First-principles data

formula	symmetry	case	theory	remark	result
Ca2Rh3Cd	R-3m, No. 166	-	r2SCAN meta-GGA	-	E_form -0.41 eV per atom
Ti3VCN	Imm2, No. 44	-	MACE-MPA-0 (machine-learned potential)	-	E_form -0.88 eV per atom
ordered PtTe0.25S0.75	Pm, No. 6	-	r²SCAN+rVV10	-	average DOS within approximately ±0.2 eV of the Fermi level 0.431 states/eV per atom
Ra2SeF2	I4/mmm, No. 139	-	PBEsol+D4+SOC	-	conduction-band effective mass 0.24 m0
RuGa2	Fddd, No. 70	at 3 GPa	DFT-LDA	-	computed minimum direct band gap 0.962 eV
CdBiS2I	C2/m	on the lattice of MgBiS2I	DFT (PBEsol)	without LO-TO splitting	highest phonon wavenumber at q = 0 (without LO–TO splitting) 295 cm⁻¹
ordered Mg0.25Cd0.5Hg0.25S	Pm, No. 6	+2.4% uniaxial strain along [001]	DFT (PBEsol)	doubtful	mean electronic dielectric constant ε∞ 6.273; n_avg (long-wavelength limit, mean over directions) 2.505
CaCu4In	F-43m	-	PET-OMAD-S (machine-learned potential)	-	arithmetic mean of the Voigt and Reuss shear moduli 43.08 GPa; Young's modulus (Voigt–Reuss–Hill average) 111.8 GPa; elastic tensor component C11 137.9 GPa; elastic tensor component C12 69.20 GPa; elastic tensor component C44 50.11 GPa; Poisson's ratio νH in the Hill approximation 0.298
LiCaN	Pnma, No. 62	-	DFT (PBEsol)	without LO-TO splitting	highest phonon wavenumber at q = 0 (without LO–TO splitting) 626 cm⁻¹
Li2ZrI6	R-3	-	rVV10	-	conduction-band effective mass 1.58 m0
Ba2CuSe3	Immm, No. 71	-	MACE-MPA-0 (machine-learned potential)	-	arithmetic mean of the Voigt and Reuss shear moduli 13.92 GPa; Young's modulus (Voigt–Reuss–Hill average) 37.12 GPa; Poisson's ratio νH in the Hill approximation 0.334; longitudinal sound velocity vl (polycrystalline) 3.299 km/s; polycrystalline shear wave velocity 1.648 km/s; elastic Debye temperature θD 175.1 K
Cu6MgAl	P-6m2, No. 187	-	DFT (PBEsol)	-	electrical resistivity at 300 K 5.0 μΩ·cm